Calculated properties

Within r2SCAN with spin-orbit coupling, BiTeI in P3m1, No. 156 is found to have a spin splitting at the valence edge in r2SCAN of 246 meV, a Rashba coefficient of the valence edge in r2SCAN of 2.70 eV Å, a share of the valence edge's spins on one axis in r2SCAN of 50 %, a spin splitting at the conduction edge in r2SCAN of 349 meV and a Rashba coefficient of the conduction edge in r2SCAN of 3.81 eV Å.

Within r2SCAN with spin-orbit coupling, Ca2Hf3Ta2O13 in P1 is found to have a spin splitting at the valence edge in r2SCAN of 9 meV, a Rashba coefficient of the valence edge in r2SCAN of 0.06 eV Å, a share of the valence edge's spins on one axis in r2SCAN of 96 %, an overall share of the valence edge's spins on one axis in r2SCAN of 96 % and a spin splitting at the conduction edge in r2SCAN of 43 meV.

Within r2SCAN with spin-orbit coupling, In2Te3 in Cc is found to have a spin splitting at the valence edge in r2SCAN of 17 meV, a Rashba coefficient of the valence edge in r2SCAN of 0.40 eV Å, a share of the valence edge's spins on one axis in r2SCAN of 64 %, an overall share of the valence edge's spins on one axis in r2SCAN of 64 % and a spin splitting at the conduction edge in r2SCAN of 0.000 meV.

Within r2SCAN with spin-orbit coupling, Hg₄OF₂ in Fdd2, No. 43 is found to have a spin splitting at the valence edge in r2SCAN of 5 meV, a Rashba coefficient of the valence edge in r2SCAN of 0.10 eV Å, a share of the valence edge's spins on one axis in r2SCAN of 52 %, an overall share of the valence edge's spins on one axis in r2SCAN of 52 % and a spin splitting at the conduction edge in r2SCAN of 1 meV.

Within r2SCAN with spin-orbit coupling, CsPbBr3 in Pmmn is found to have a spin splitting at the valence edge in r2SCAN of 0.000 meV, a Rashba coefficient of the valence edge in r2SCAN of 0.00 eV Å, a spin splitting at the conduction edge in r2SCAN of 0.000 meV, a Rashba coefficient of the conduction edge in r2SCAN of 0.00 eV Å and a valley splitting of the valence edge in r2SCAN of 0.000 meV.

Within r2SCAN with spin-orbit coupling, Bi2TeSe2 in P3m1 is found to have a spin splitting at the valence edge in r2SCAN of 95 meV, a Rashba coefficient of the valence edge in r2SCAN of 1.97 eV Å, a share of the valence edge's spins on one axis in r2SCAN of 50 %, a spin splitting at the conduction edge in r2SCAN of 153 meV and a Rashba coefficient of the conduction edge in r2SCAN of 3.11 eV Å.

Within r2SCAN with spin-orbit coupling, CdBiTlTe₃ in R3m, No. 160 is found to have a spin splitting at the valence edge in r2SCAN of 66 meV, a spin splitting at the conduction edge in r2SCAN of 151 meV, a Rashba coefficient of the conduction edge in r2SCAN of 2.49 eV Å, a share of the conduction edge's spins on one axis in r2SCAN of 50 % and an overall share of the conduction edge's spins on one axis in r2SCAN of 50 %.

Within r2SCAN with spin-orbit coupling, Rb2Lu2TeS3 in R3m is found to have a spin splitting at the valence edge in r2SCAN of 0.000 meV, a Rashba coefficient of the valence edge in r2SCAN of 0.00 eV Å, a spin splitting at the conduction edge in r2SCAN of 0.000 meV, a Rashba coefficient of the conduction edge in r2SCAN of 0.04 eV Å and a valley splitting of the valence edge in r2SCAN of 0.000 meV.

PbLuCuSe3 in Cmcm was studied in r2SCAN with spin-orbit coupling, where its spin splitting at the valence edge in r2SCAN equals 0.000 meV, its Rashba coefficient of the valence edge in r2SCAN equals 0.00 eV Å, its spin splitting at the conduction edge in r2SCAN equals 0.000 meV, its Rashba coefficient of the conduction edge in r2SCAN equals 0.00 eV Å and its valley splitting of the valence edge in r2SCAN equals 0.000 meV.

PtTl₂Cl₄ in P4/mmm, No. 123 was studied in r2SCAN with spin-orbit coupling, where its spin splitting at the valence edge in r2SCAN equals 0.000 meV, its Rashba coefficient of the valence edge in r2SCAN equals 0.00 eV Å, its spin splitting at the conduction edge in r2SCAN equals 0.000 meV, its Rashba coefficient of the conduction edge in r2SCAN equals 0.00 eV Å and its valley splitting of the valence edge in r2SCAN equals 0.000 meV.

Within r2SCAN with spin-orbit coupling, ordered Rb₀.₇₅Na₀.₂₅Au in I-4m2, No. 119 is found to have a spin splitting at the valence edge in r2SCAN of 4 meV, a spin splitting at the conduction edge in r2SCAN of 0.000 meV, a Rashba coefficient of the conduction edge in r2SCAN of 0.00 eV Å and a valley splitting of the valence edge in r2SCAN of 4 meV.

Within r2SCAN with spin-orbit coupling, HfAcF₇ in P2₁/m, No. 11 is found to have a spin splitting at the valence edge in r2SCAN of 0.000 meV, a Rashba coefficient of the valence edge in r2SCAN of 0.00 eV Å, a spin splitting at the conduction edge in r2SCAN of 0.000 meV, a Rashba coefficient of the conduction edge in r2SCAN of 0.00 eV Å and a valley splitting of the valence edge in r2SCAN of 0.000 meV.

PbHfB₂O₆ in R-3, No. 148 was studied in r2SCAN with spin-orbit coupling, where its spin splitting at the valence edge in r2SCAN equals 0.000 meV, its Rashba coefficient of the valence edge in r2SCAN equals 0.00 eV Å, its spin splitting at the conduction edge in r2SCAN equals 0.000 meV, its Rashba coefficient of the conduction edge in r2SCAN equals 0.00 eV Å and its valley splitting of the valence edge in r2SCAN equals 0.000 meV.

Within r2SCAN with spin-orbit coupling, HfI₂Cl in Amm2, No. 38 is found to have a spin splitting at the valence edge in r2SCAN of 2 meV, a Rashba coefficient of the valence edge in r2SCAN of 0.20 eV Å, a share of the valence edge's spins on one axis in r2SCAN of 96 %, an overall share of the valence edge's spins on one axis in r2SCAN of 95 % and a spin splitting at the conduction edge in r2SCAN of 34 meV.

Within r2SCAN with spin-orbit coupling, Au₂HgS₂ in P4₁2₁2, No. 92 is found to have a spin splitting at the valence edge in r2SCAN of 5 meV, a Rashba coefficient of the valence edge in r2SCAN of 0.37 eV Å, a share of the valence edge's spins on one axis in r2SCAN of 82 %, an overall share of the valence edge's spins on one axis in r2SCAN of 82 % and a spin splitting at the conduction edge in r2SCAN of 2 meV.

CsIO₃ in R3m, No. 160 was studied in r2SCAN with spin-orbit coupling, where its spin splitting at the valence edge in r2SCAN equals 22 meV, its Rashba coefficient of the valence edge in r2SCAN equals 0.25 eV Å, its share of the valence edge's spins on one axis in r2SCAN equals 50 %, its overall share of the valence edge's spins on one axis in r2SCAN equals 50 % and its spin splitting at the conduction edge in r2SCAN equals 57 meV.